DFT results

| formula | space group | case | theory | remark | result |
|---|---|---|---|---|---|
| β-Si3N4 | P63/m | Hf on Si's site, charge -1, spin 1/2, about Cs symmetry, nucleus: Si with 4 N at 1.68 to 1.78 Å, 2.9 Å from the atom with the most spin, mean of 2 alike | hybrid DFT (HSE06) | - | net spin on the atom (in its Voronoi cell) 0.108 electrons; net p spin on the atom (in its PAW sphere) 0.015 electrons; net d spin on the atom (in its PAW sphere) 0.019 electrons |
| diamond cubic Si | - | Ta substitutional, charge -1, spin 1, about Td symmetry, nucleus: Si with 3 Si at 2.34 Å and 1 Ta at 2.49 Å, 2.49 Å from the atom with the most spin, mean of 4 alike | DD-PBE0 on HSE06 geometries | - | net spin on the atom (in its Voronoi cell) 0.063 electrons |
| α-quartz SiO2 | P3221 | Al on Si's site, charge +1, spin 1, about C2 symmetry, nucleus: Si with 4 O at 1.60 to 1.63 Å, 3.87 Å from the atom with the most spin, mean of 2 alike | DD-PBE0 on HSE06 geometries | HSE06, which gave the structure, may spread the hole too far | net spin on the atom (in its Voronoi cell) 0.000 electrons |
| HfO2 | Pca21, orthorhombic | Si on the Hf site, charge -1, spin 1/2, about C1 symmetry, nucleus: Hf with 7 O at 2.10 to 2.25 Å, 3.28 Å from the atom with the most spin | hybrid DFT (HSE06) | the electron may be partly the host's own | net spin on the atom (in its Voronoi cell) 0.007 electrons; net d spin on the atom (in its PAW sphere) 0.007 electrons |
| 4H-SiC | - | pair made of a C vacancy and As on the Si site, 4H polytype, charge +2, spin 1/2, on the hexagonal site of C and the hexagonal site of Si, about C3v symmetry, nucleus: Si with 3 C at 1.84 to 1.85 Å, 3.18 Å from the atom with the most spin, mean of 3 alike | PBEsol on HSE06 geometries | - | net spin on the atom (in its Voronoi cell) 0.103 electrons |